Calculated properties

## Ti2In (space group P-3m1), (01-12) surface
DFT-r2SCAN results
surface energy: 1.58 J/m²

## TiZn2 Laves phase(11-22) slab
DFT-r2SCAN results
surface energy: 1.74 J/m²

## In4GeSb2Te(102) slab (space group I-42m)
DFT-PBEsol results
surface energy: 0.45 J/m²

## In3CrO6(111) slab (space group Ia-3)
DFT-r2SCAN results
surface energy: 1.10 J/m²

## Ca2BeN2 (space group I4/mmm), (110) surface
DFT-r2SCAN results
surface energy: 0.77 J/m²

## Hf3Co4Ge2Si2(015) slab (space group Immm)
DFT-r2SCAN results
surface energy: 2.09 J/m²

## galena (lead(II) sulfide) (space group Fm-3m), (210) face
r2SCAN+rVV10 results
surface energy: 0.44 J/m²

## AgCd2AlSe4 (space group I-42m), (001) surface
DFT-r2SCAN results
surface energy: 0.43 J/m²

## spinel magnesium cobaltite(311) slab, NM calculation
DFT-r2SCAN results
remark: may be polar
surface energy: 2.30 J/m²

## Nb3Se4(10-10) slab (space group P63/m)
DFT-r2SCAN results
surface energy: 0.63 J/m²

## CuTaF6(102) slab (space group P42/mcm)
r2SCAN+rVV10 results
surface energy: 0.24 J/m²

## TiNiGe(013) slab (space group Pnma), NM calculation
DFT-r2SCAN results
surface energy: 2.08 J/m²

## HfCuSiAs(112) slab (space group P4/nmm)
DFT-r2SCAN results
surface energy: 1.41 J/m²

## TmMnSi(001) slab (space group Pnma)
DFT-r2SCAN results
surface energy: 1.70 J/m²

## cubic lithium sulfide(111) slab
r2SCAN+rVV10 results
surface energy: 0.48 J/m²

## Zr3Fe4Sn4(011) slab (space group Pnma)
DFT-r2SCAN results
surface energy: 1.46 J/m²